formula; case; method; remark; result
amorphous InGaZnO4 surface with an OH density of 6.9 nm⁻²; etch step *In + *OH + HF(g) + NH3(g) → *In-F + H2O(g) + NH3(g) (HF turning OH into H2O, with NH3 as the proton's relay, with its F going to In), 1.16 nm² surface cell; r2SCAN+rVV10; "not checked against measurements; a barrierless path may exist; a higher saddle may lie on the way; one patch of a glass that a learned potential made; the saddle covers only a later part of the step; the saddle covers only part of the step; the surface is metastable, as it has a lower form"; reverse activation energy from the adsorbed products 0.11 eV
Si-O• defect near the SiO2/Si(001) interface in interface model 2; 3.4 Å into the amorphous SiO2 from interface 2, total charge 0, reaction: O-H → bare O + H in a nearby bond; HSE06; "one path at one site in one model; an end point may not be fully relaxed; the path dips below its end; not checked against measurements"; "barrier height for the reverse reaction 0.46 eV; total-energy change from initial to final state 3.26 eV"
otherwise H-covered Si(001)-2×1; "reaction SiH2CH3* + H* → SiH2* + CH4(g) (elimination from an adsorbed fragment; the group's CH3 leaves with the other site's H) at neighbouring atoms of two dimers in one row (Si-SiH2CH3 and Si-H), 2.36 nm² cell"; rev-vdW-DF2//r2SCAN+rVV10; "not checked against measurements; the path's product lies well above the lowest"; reverse activation energy from the adsorbed products 0.48 eV
β-Si3N4(0001) surface with 6.0 F atoms and 6.0 NH groups per nm²; "etch step (*N)2SiF2 + HF(g) → (*N)SiF3 + *NH (HF breaking the Si-N back bond; once the site has reacted with 1 HF; the site also has a dative bond to *NH2), 1.50 nm² surface cell"; RPBE//r2SCAN+rVV10; "r2SCAN+rVV10 missed its lab check on barriers; other bonds change too"; energy barrier for the reverse reaction 2.81 eV
W(110) clean surface; "reaction WCl4* → WCl3* + Cl* (further dissociation; following WCl5 → WCl4* + Cl*; the grafted W is bonded to four W of the surface), 1.13 nm² surface cell"; rev-vdW-DF2//r2SCAN+rVV10; "not checked against measurements; other bonds change too"; activation energy for the back reaction 1.49 eV
uncovered GaN (10-10) crystal face; etch step PF3(g) → F (on 1 Ga) + PF2 (on 1 Ga and 1 N) (PF3 breaking its P-F bond), 0.99 nm² surface cell; HSE06-D3(BJ)//r2SCAN+rVV10; "not checked against measurements; the path starts from an adduct; the saddle covers only a later part of the step; the saddle covers only part of the step"; energy barrier for the reverse reaction 1.52 eV
V_N near the interfaces of Si3N4 on polar-terminated Al0.25Ga0.75N; 1.4 Å into the Al0.25Ga0.75N from interface 1, the metal face, (0001), of Al0.25Ga0.75N against Si3N4, total charge +2, reaction: H in the N vacancy → the vacancy + H on a nearby anion; HSE06; "one path at one site in one model; the products have a lower arrangement; not checked against measurements"; "barrier height for the reverse reaction 1.22 eV; total-energy change from initial to final state 1.12 eV"
Ge3≡Ge• dangling bond near the GeO2/Ge(001) interface; 0.9 Å into the Ge from interface 1, total charge +1, reaction: Ge-H + H in a bond of the channel → bare Ge + H2; r²SCAN; "one path at one site in one model; an end point may not be fully relaxed; more than one step, with one saddle converged; the path dips below its end; a lower spin state wasn't relaxed; not checked against measurements"; barrier height for the reverse reaction 0.91 eV